At the hybrid DFT (HSE06) level, a Ca–F defect pair (Ca_Hf–F_i) in monoclinic hafnium oxide (P2_1/c, No. 14) (net spin moment: 1 μB for charge -2, 0 μB for charge -3, metastable defect configuration for charge -2) (remark: one charge is never the lowest (negative U); from an extrapolated curve; such values missed their lab check) shows an E(q = -2, Req of q = -3) − E(q = -2, Req of q = -2) of 1.47 eV and a Huang–Rhys factor S for relaxation in charge state -2 from the geometry of charge state -3 of 43.
According to DD-PBE0 on r²SCAN geometries, an additional zirconium atom in the amorphous Si3N4 matrix (q = +3, EF = Eg/2 above the VBM, average of the lowest-energy sites of all cells) (remark: not checked against measurements; a learned potential made the glass; the guest binds to a flaw of the glass in some cells) has a solution energy with a gas-phase Zr atom as reference of -4.65 eV.
At the r²SCAN+rVV10 level, a lone S adatom on an octahedrally coordinated (1T) PtS2 monolayer (remark: not checked against measurements) shows an adatom binding energy relative to the free atom (negative = bound) of -2.371 eV.
According to ωB97X-D3(BJ), gaseous Hf(OMe)4(thf)⁺ (doublet, cation of: tetramethoxo(tetrahydrofuran)hafnium) has a Hf Hirshfeld charge of 0.82 e, a lowest Hirshfeld group charge among the methoxy ligands of -0.16 e, a most positive Hirshfeld partial charge on a single methoxide ligand of 0.28 e, a Hirshfeld charge on the tetrahydrofuran ligand of 0.40 e, a net Hirshfeld spin population at the Hf site of 0.00 and a min Hirshfeld ρ_spin(OMe) over individual ligands of 0.00.
According to harmonic transition-state theory on rev-vdW-DF2, the reaction EtCpH* → (EtCp)* + H* on Al-terminated NiAl(100) (EtCpH: 1-ethylcyclopentadiene) (remark: this method missed its lab check on barriers) has a log10(kf/s⁻¹) at 200 °C of 4.4, a log10(kf/s⁻¹) at 300 °C of 6.1, a log10(kf/s⁻¹) at 400 °C of 7.3, a log10 of the reverse rate constant in s⁻¹ at 300 °C, per site at unit coverages of 2.2 and a log₁₀ of the surface reaction probability per collision from the gas phase at 300 °C of 0.0.
At the r²SCAN+rVV10 level, a neutral Mg atom on Al's site in clean AlAs(110) surface (1.36 nm² surface cell) (remark: this method missed its lab check; may include the trapping of the dopant's carrier) shows an energy change on moving the atom from the sixth layer to the top layer of -0.61 eV, a ΔE_seg from layer 6 to layer 2, negative when the atom prefers layer 2 of -0.14 eV, a subsurface segregation energy from layer 6 to layer 3, negative if favored of -0.05 eV and an E_seg(6→4), negative = favourable of -0.01 eV.
At the transition-state theory with Eckart tunneling on PBE0-D3(BJ)//ωB97X-D3(BJ) level, the ligand-exchange pathway from SiH3I + BH3 to SiH4 + BH2I in the gas phase (remark: not checked against measurements) shows a log10(k∞/cm³ molecule⁻¹ s⁻¹) at 100 °C of -16.5, a log10(k∞/cm³ molecule⁻¹ s⁻¹) at 200 °C of -15.7, a log10(k∞/cm³ molecule⁻¹ s⁻¹) at 300 °C of -15.2 and a log10(k∞/cm³ molecule⁻¹ s⁻¹) at 400 °C of -14.8.
According to DFT (PBEsol), a CuInP2S6-type monolayer of AgGaP2Se6 (paraelectric reference structure, own optimized lattice constants) (remark: not checked against measurements; it has no polar well) has an energy measured from the polar state of 0.0 meV per 10-atom cell.
At the DFT (r2SCAN) level, interstitial O near the SiO2 interfaces with the +c and −c polar faces of 4H-SiC (interface model 3) (4.6 Å into 4H-SiC from interface 1, Si face (0001) of 4H-SiC against SiO2, bonded to 1 C + 1 Si at charge 0 and to 3 Si at charge -2) (remark: one site in one model; one charge is only metastable; the same calculation in HSE06 missed its lab check) shows an E(0/-1) − EV in terms of the 4H-SiC valence band edge of 2.97 eV.
According to HSE06 on r²SCAN geometries, an O atom (bonded to 4 Zn; 2.82 Å from the defect) at interstitial H (charge -1; as a hydroxyl; nearest metals Zn at 2.4 Å, Ga at 2.4 Å, Ga at 2.6 Å, Ga at 2.8 Å and Zn at 3.1 Å) in amorphous In-Ga-Zn oxide (In:Ga:Zn = 1:3:6) (remark: such values missed their lab check; a learned potential made the glass; metals trap two of the electrons, and in HSE06 such forms are almost never as stable as charge +1) has a ¹⁷O quadrupolar coupling constant C_Q of -1.85 MHz.
At the r²SCAN on HSE06 geometries level, Hf on Si's site next to Zr on Si's site in α-quartz SiO2 (P3221) (charge +1, spin 1/2, about C1 symmetry, nucleus: Hf with 4 O at 1.90 to 2.08 Å, part of the defect, 2.08 Å from the atom with the most spin) (remark: the isotropic part lacks core polarization) shows an A_iso(¹⁷⁷Hf) of -25.9 MHz and a ¹⁷⁷Hf anisotropic hyperfine parameter b (A∥ = a + 2b) of 4.33 MHz.
According to DD-r²SCAN, a Zn–vacancy defect pair (Zn_Ga–V_Ga) in α-gallium nitride (net spin moment: 3 μB for charge -1, 2 μB for charge -2) (remark: the spin is unsure; the pair isn't bound at some charges; such values missed their lab check) has a FWHM at 0 K of the luminescence from electron capture by a centre of charge -1 of 0.40 eV and an emission bandwidth at 0 K for hole capture by a center of charge -2 of 0.33 eV.
At the RPBE//r²SCAN+rVV10 level, the ligand transfer F* + AlCl(CH3)2 → Cl* + AlF(CH3)2, which hands Cl to a top Sc atom (originally bonded to 5 F; already with 2 Cl in place of as many F) on five-coordinate site of ScF3(100) (1.62 nm² surface cell) (remark: not checked against measurements) shows an E_ads before reaction (negative = bound) of -0.96 eV.
According to LAK on r²SCAN geometries, a Ga atom (bonded to 5 O; 3.51 Å from the defect) at an O vacancy with one H 3.8 Å away (charge -1; as H on metal; the missing O was bonded to 1 Ga and 2 Zn; the metals nearest to the vacant site are In at 1.6 Å, In at 1.8 Å, Zn at 1.9 Å, Zn at 3.5 Å and In at 3.6 Å) in In-Ga-Zn oxide (amorphous, 5:1:3 metal atomic ratio) (remark: such values missed their lab check; a learned potential made the glass; it may ionize in a larger cell; metals trap two of the electrons, and in HSE06 such forms are almost never as stable as charge +1) has a ⁷¹Ga quadrupole coupling C_Q (eQV_zz/h) of -24.6 MHz.
According to transition-state theory on rev-vdW-DF2//r²SCAN+rVV10, the etch step *AsH + HCl(g) → Cl (on 1 In) + *AsH-H (HCl splitting its H-Cl bond; once the site has reacted with 1 HCl) on bare In0.5Ga0.5As(110) slab (1.46 nm² surface cell) (remark: not checked against measurements; a barrierless path may exist; the alloy is an ordered stand-in) has a base-10 logarithm of the reaction rate in s⁻¹ per unoccupied site, starting from the gaseous reactant at 1 Torr and 250 °C of 2.0, a base-10 logarithm of the reaction rate in s⁻¹ per unoccupied site, starting from the gaseous reactant at 1 Torr and 600 °C of 2.4, a log10 of the rate constant in s⁻¹ for passage from the adsorbed state through the TS at 25 °C of -0.1, a log10 of the rate constant in s⁻¹ for passage from the adsorbed state through the TS at 250 °C of 5.6 and a log10 of the rate constant in s⁻¹ for passage from the adsorbed state through the TS at 600 °C of 8.7.
According to optB88-vdW//rev-vdW-DF2, CF2C(O)O adsorbed on Ir(100) (remark: the same calculation in rev-vdW-DF2 missed its lab check) has a ΔE_form (ref. H2O(g), CH4(g), HF(g), H2(g)) of 3.47 eV.
According to LAK on r²SCAN geometries, an O atom (bonded to 2 In and 2 Ga; to 2 In and 1 Ga without the defect; 3.20 Å from the defect) at an O vacancy (charge 0; the missing O was bonded to 2 In and 1 Ga; nearest metals Ga at 1.6 Å, In at 1.7 Å, In at 2.7 Å, In at 2.9 Å and Ga at 3.4 Å) in amorphous In-Ga-O with In:Ga = 1:2 (remark: such values missed their lab check; a learned potential made the glass) has a ¹⁷O quadrupolar coupling constant C_Q of 2.51 MHz.
At the DFT (r2SCAN) level, hydrogen interstitial (H_i) in amorphous In-W oxide with In:W = 14:1 (charge +1 (hydroxyl), O–In bond lengths 2.09, 2.28 and 2.30 Å, H to next O 1.65 Å) (remark: a learned potential made the glass; this method's wavenumbers just missed their lab check) shows a harmonic O–H stretch wavenumber of 3016 cm⁻¹, an oxygen–hydrogen bond length of 0.999 Å and a net atomic charge of H from Bader analysis of 0.62 e.
At the DD-PBE0 on HSE06 geometries level, Ti incorporated on the Mg sublattice (Ti_Mg) in cubic magnesium oxide (Fm-3m, No. 225) (charge 0, spin 1, about C2h symmetry, nucleus: O with 5 Mg at 2.03 to 2.10 Å and 1 Ti at 2.19 Å, 2.19 Å from the atom with the most spin, mean of 2 alike) shows a ¹⁷O Fermi contact term of 0.97 MHz, an axial component of the ¹⁷O hyperfine tensor, (A∥ − A_iso)/2 of 1.56 MHz, an e²qQ/h for ¹⁷O of -0.17 MHz and a net spin within the atom's Voronoi cell of 0.052 electrons.
According to r²SCAN+rVV10, the reaction HI(g) → I(surface) + 1/2 H2(g) on Rh(100) slab, initially bare, with I surface coverage of 13.9 atoms per square nanometre (1.15 nm² surface cell) (remark: this method missed its lab check; a rebuilt layer, which a real surface needn't reach; its electronic state is in doubt; r2SCAN+rVV10's magnetism here may be an artefact) has a cumulative average reaction energy up to this coverage, starting from zero of -1.40 eV.
According to PBEsol on HSE06 geometries, a N–vacancy defect pair (N_O–V_O) in hexagonal lanthanum oxide (charge 0, spin 1/2, on the O site with 6 La at a mean 2.73 Å and the O site with 4 La at a mean 2.39 Å, about Cs symmetry, nucleus: La with 6 O at 2.30 to 2.74 Å, 5.66 Å from the atom with the most spin) (remark: the isotropic part lacks core polarization) has an isotropic hyperfine constant a_iso of ¹³⁹La of 123 MHz and a ¹³⁹La dipolar hyperfine term A_dip (A∥ = A_iso + 2A_dip) of 18.4 MHz.
According to RPBE//rev-vdW-DF2, the reaction NH2* + O* → NH* + OH* on Al-terminated D023-ZrAl3(110) has an activation energy relative to the separately adsorbed reactants of 1.45 eV.
According to harmonic transition-state theory on optB88-vdW//rev-vdW-DF2, the reaction MoCp(NO)* → Mo(NO)* + (Cp)* on Mo(111) (remark: the same calculation in rev-vdW-DF2 missed its lab check on barriers) has a log10(kf/s⁻¹) at 200 °C of 7.2, a log10(kf/s⁻¹) at 300 °C of 8.1 and a log10(kf/s⁻¹) at 400 °C of 8.8.
At the HSE06 on r²SCAN geometries level, an O atom (bonded to 2 Ga and 1 Zn; 2.87 Å from the defect) at an O vacancy (charge 0; the missing O was bonded to 2 Ga and 1 Zn; nearest metals Ga at 1.7 Å, Zn at 1.9 Å, Ga at 2.9 Å, Ga at 3.0 Å and Ga at 3.6 Å) in amorphous Ga-Zn-O with Ga:Zn = 1:1 (remark: such values missed their lab check; a learned potential made the glass; includes a lasting rearrangement of the glass; the sign means little, as η is near 1) shows a ¹⁷O quadrupolar coupling constant C_Q of 4.00 MHz.
According to r²SCAN+rVV10, the etch step (*N)3Si(NH2) + HF(g) + H2O(g) → (*N)2SiF(NH2) + *NH + H2O(g) (HF breaking the Si-N back bond, with H2O as the proton's relay) on amorphous Si3N4 surface terminated with 4.3 NH2 and 4.3 NH per nm² (at the Si atom initially coordinated to four N atoms at 1.72, 1.75, 1.77 and 1.77 Å, breaking the 1.77 Å bond, 1.16 nm² supercell) (remark: a proton is already shared or passed in the adsorbed state; one patch of a glass that a learned potential made; one site of one small amorphous model; the surface is metastable, as it has a lower form) has a ΔE_ZPE, adsorbed reactant to TS of 0.01 eV and an E_coads(with ZPE) − E_coads(without ZPE) for both molecules before reaction of 0.20 eV.
At the ωB97M-V without VV10//ωB97X-D3(BJ) level, gaseous NiH(dmamp) (name: (1-dimethylamino-2-methyl-2-propoxo)hydridonickel) shows a permanent electric dipole moment of 4.47 D.
At the HSE06 on r²SCAN geometries level, an O vacancy holding one H (charge 0; as H on metal; the missing O was bonded to 3 Ga; nearest metals Ga at 1.6 Å, Ga at 1.8 Å, Ga at 2.3 Å, Ga at 3.3 Å and Ga at 3.7 Å) in am-Ga2O3 (remark: not checked against measurements; a learned potential made the glass; this form is never the stable one in HSE06) shows an rms width of the whole ESR spectrum from In, Ga and H hyperfine coupling of 119.4 mT, a second-moment width √M2 of the full In, Ga and H ESR hyperfine envelope omitting the nucleus with the largest share of M2 of 7.2 mT and a spin-density participation ratio normalised to a cell of about 180 atoms of 0.024.
At the HSE06//r²SCAN+rVV10 level, the removal of one surface atom as AlF3(g) on AlN(0001), with three F for every four top Al atoms, after adsorbing 6.0 HF per nm² (1.00 nm² cell) (remark: not checked against measurements; a rebuilt layer, which a real surface needn't reach; an upper bound; the polar slab has an unscreened field) shows a minimum removal energy over the sites sampled, any ligands coming from the surface of 2.40 eV.
At the optB86b-vdW on r²SCAN geometries level, Rh migration by the interstitial mechanism in NbN (P-6m2) (remark: not checked against measurements) shows a migration barrier within the (001) plane of 2.09 eV, a barrier to long-range 3D migration of 2.85 eV and a solution energy at the highest saddle point, relative to bulk Rh of 12.03 eV.
At the DFT (r2SCAN) level, an O atom (bonded to 3 Ga; 3.42 Å from the defect) at an O vacancy (charge +2; the missing O was bonded to 3 Ga; nearest metals Ga at 1.6 Å, Ga at 2.2 Å, Ga at 2.6 Å, Ga at 3.3 Å and Ga at 3.4 Å) in amorphous Ga-Zn-O with Ga:Zn = 5:1 (remark: not checked against measurements; a learned potential made the glass; includes a lasting rearrangement of the glass; without the cell's charged background, about 0.2 eV higher per unit of positive charge; with the core hole its sign may differ) shows an O 1s XPS binding energy shift (initial-state approximation) referenced to the mean of all O sites in the defect-free film of -0.40 eV and an initial-state O 1s core-level binding energy shift relative to the same atom in the defect-free structure of -0.17 eV.
According to hybrid DFT (HSE06), hydrogen interstitial (H_i) in amorphous Ga-Sn oxide with Ga:Sn = 1:1 (remark: a learned potential made the glass; not checked against measurements; the RPA puts such levels lower in energy) has a site-to-site standard deviation of the charge transition level ε(+1/-1) with the -1 state restricted to the hydride of 0.23 eV.
At the ωB97M-V/SMD//B3LYP-D4 level, the aqueous reaction HF + SiF3(Si(GeH3)(SiH3)2) → SiF4 + SiH(GeH3)(SiH3)2 (undissociated molecules at 1 mol/L in pure water, no explicit solvent) (remark: checked against only a few measurements; the continuum hydrates HF too weakly) shows a ΔG at 25 °C of -116.0 kJ mol⁻¹ and an electronic reaction energy ΔE of -103.8 kJ mol⁻¹.